First-principles data

* 4H-SiC(0001), with one OH on each top Si atom, surface O atom (bonded to H and Si, and to Hf of the adsorbate; donating an H bond to O; level with the adsorbate-free surface's top heavy atom; one of 3 alike) beside intact adsorbed HfBr4, coverage 1.02 per nm²: PBEsol ΔSCF on r2SCAN+rVV10 geometries (remark: its lab check passed, but had no case like this; an idealized termination) O 1s core-electron binding energy (CEBE) from the adsorbate-free substrate's vacuum level on a scale anchored to one measured line 537.20 eV
* amorphous mixed oxide of indium, gallium and zinc in the atomic proportions 2:2:1, In atom (bonded to 6 O at 2.11 to 2.28 Å), undefected host, quenched structure no. 3: LAK on r2SCAN geometries (remark: such values missed their lab check, which had only other elements; a learned potential made the glass) C_Q(¹¹⁵In) 106 MHz
* amorphous hydrogenated silicon carbonitride (a-SiCN:H) containing 21 at.% hydrogen (Si46N32C26H28 model), one CH4 molecule, lowest-energy interstitial site of one cell, centre 1.74 Å from the nearest pristine host atom, shortest nonbonded contact H···H 2.13 Å: rev-vdW-DF2 on r2SCAN+rVV10 geometries (remark: not checked against measurements; the glass is a bond-switching model; bonds of the glass change; for the intact gas, which may also react with the glass; counted from a lower form of the glass) E_sol (vs. free gas, < 0 if bound) -0.29 eV
* CoSi2 (cobalt disilicide) (Fm-3m, cubic), randomly distributed C interstitials, defect-to-lattice-site ratio 12.1:100, DFT site search used to set the initial position: LDA on PBEsol geometries (remark: the interstitials may not be on their most stable site; the lattice partly rebuilt itself on relaxing; some light atoms bonded to each other; not fully relaxed) Fermi-level DOS per atom 0.28 states/(eV atom)
* c-boron monophosphide, point defect Na_{i}, q = +1, without phonon-carrier scattering: HSE06 (partly with r2SCAN force constants) + T-matrix and Boltzmann transport (remark: the same calculation in r2SCAN missed its lab check on dopants that give free carriers) critical defect density nc for a 10% loss of lattice thermal conductivity (LTC) at 300 K 6.4e+18 cm⁻³, critical defect density nc for a 50% loss of lattice thermal conductivity (LTC) at 300 K 9.5e+19 cm⁻³
* the reaction CH2* + O* → CH* + OH* on Ru(10-15): harmonic transition-state theory on r2SCAN+rVV10//rev-vdW-DF2 (remark: the same calculation in rev-vdW-DF2 missed its lab check on barriers) log10 of the forward rate constant in s⁻¹ at 200 °C, per site at unit coverages -1.7, log10 of the forward rate constant in s⁻¹ at 300 °C, per site at unit coverages 0.9, log10 of the forward rate constant in s⁻¹ at 400 °C, per site at unit coverages 2.8, lg(k_rev/s⁻¹) at 300 °C, site-normalised, unit coverages -1.0
* near-interface oxygen vacancy in a-Al2O3/a-In3GaZn2O8, with the Fermi level at the a-In3GaZn2O8 VBM and O2 molecules as reference state, 3.2 Å into a-Al2O3 from interface 1, 3 aluminum neighbors: HISS (remark: one site in one model; not converged with the cell's size; a lower structure may be missing; not checked against measurements) E_f (q = +2) -2.43 eV
* surface reaction CoH(PF3)2_ads → Co(PF3)2_ads + H_ads on single-crystal Co(0001): optB88-vdW//rev-vdW-DF2 (remark: this method puts whole depositions too far uphill; a bond is so stretched that an adsorbate may be little more than its pieces; a ligand is bound by another atom than usual) reaction energy at infinite separation of the adsorbed species -0.32 eV
* tetragonal P42/nmc Hf0.5Zr0.5O2 with Sc substituting 6.25% of the cation sites and charge-compensating vacancies on 1.56% of the O sites, Hf15Zr15Sc2O63 SQS supercell, one configuration, matched to the polar phase's (111) plane at +1% biaxial strain, own lowest-energy orientation: r2SCAN+rVV10 (remark: the tetragonal cell is distorted, and is tetragonal only on average) mean Born charge of scandium 3.95 e, mean Born charge of hafnium 5.23 e, mean Born charge of zirconium 5.34 e, mean Born charge of oxygen -2.64 e
* Sn-substituted wurtzite ZnO (cation-site fraction 4.17%) with compensating cation vacancies (cation-site fraction 4.17%), fully relaxed, single Zn44Sn2O48 SQS: PBEsol (remark: the same calculation in r2SCAN+rVV10 missed its lab check; the gap is narrow, which makes responses unsure) ε∞,⊥ 5.44, εzz^∞ (z ∥ c) 5.40
* gas-phase reaction InCl(OH)2 → InCl(OH) + OH: a collision-limit estimate on ωB97M(2)//PBE0-D3(BJ) (remark: not checked against measurements) log10 of an upper bound on the high-pressure rate constant in s⁻¹ at 200 °C -20.3, log10 of an upper bound on the high-pressure rate constant in s⁻¹ at 300 °C -13.6, log10 of an upper bound on the high-pressure rate constant in s⁻¹ at 400 °C -8.9
* isolated neutral Sb–Hf atom pair, lowest-energy state found, classical scattering from the repulsive branch, as a function of c.m. collision energy: scalar-relativistic Hartree-Fock (remark: not checked against measurements) diffusion cross-section Q⁽¹⁾ at E = 100 eV 5.75 Å², diffusion cross-section Q⁽¹⁾ at E = 300 eV 3.64 Å², diffusion cross-section Q⁽¹⁾ at E = 1000 eV 2.06 Å², diffusion cross-section Q⁽¹⁾ at E = 3000 eV 1.16 Å²
* an isolated pair of neutral P and Mn atoms, lowest electronic state found, relative to the separate atoms: scalar-relativistic PBE0 (remark: not checked against measurements) pair potential V(r) at r = 0.2 Å 7225.5 eV, pair potential V(r) at r = 0.25 Å 4626.1 eV, pair potential V(r) at r = 0.3 Å 3035.2 eV, pair potential V(r) at r = 0.35 Å 2055.5 eV, pair potential V(r) at r = 0.4 Å 1444.2 eV, pair potential V(r) at r = 0.45 Å 1044.7 eV
* the gas-phase reaction TeH(SH) → Te + H2S: transition-state theory on ωB97M-V//PBE0-D3(BJ) (remark: not checked against measurements; the products need a change of spin) log10 of the HPL rate constant k∞ in s⁻¹ at 200 °C -2.8, log10 of the HPL rate constant k∞ in s⁻¹ at 300 °C 0.0, log10 of the HPL rate constant k∞ in s⁻¹ at 400 °C 1.9
* ZnTe (F-43m), interstitial Ru: HSE06 (remark: a lower state may be missing; spin-orbit coupling matters here, and is left out; less sure for a partly filled d or f shell; a charge may not be stable; this method missed its lab check) (2+/1+) CTL above the VBM 0.26 eV, (2+/1+) CTL below the CBM 2.06 eV, (0/2-) CTL above the VBM 2.27 eV, (0/2-) CTL below the CBM 0.05 eV
* ion-pair production in the gas phase (e + TiOF → TiO⁺ + F⁻ + e): CCSD(T)//ωB97X-D3(BJ) (remark: not checked against measurements; some of this molecule's thresholds have a large triples correction) thermochemical reaction threshold ΔE(0 K) 9.42 eV